With PET-MAD-S 1.6 (machine-learned potential), we obtain for Ag6AsPS8 in Pm, No. 6 a formation enthalpy of -0.23 eV per atom.
With GGA-PBEsol, we obtain for RbNaMg2P2 in P4mm, No. 99 (on the lattice of KNaMg2P2) a softest optical mode frequency at q = 0 (negative if unstable) of 96.61 cm^-1, a direction-averaged optical dielectric constant of 6.765 and a n∞ (orientational average) of 2.601.
Calculations on Mg2Cd2Te3S in Cm, No. 8 with GGA-PBEsol (remark: doubtful) yield a static k value of 9.6.
Calculations on monoclinic wolframite scandium niobate (+1% biaxial strain in the (001) plane) with r2SCAN-L yield a total energy per atom referenced to zero strain of 1.780 meV/atom and a mean in-plane stress σ∥ (positive = tensile) of 2.877 GPa.
Calculations on Bi3SbO8 in P-1, No. 2 with GGA-PBEsol yield a computed band gap of 1.58 eV.
Calculations on AlBN2 in P-4m2 (+2% biaxial strain in the (001) plane, other dimensions held) with GGA-PBEsol yield a computed band gap of 2.57 eV.
Calculations on Au2B in P63/mmc, No. 194 with DFT-LDA yield a volume per atom of 13.9 Å3/atom.
Calculations on Pb2Sn2S3Te in Pmmm, No. 47 with r2SCAN+rVV10 yield a volume per atom of 27.1 Å3/atom.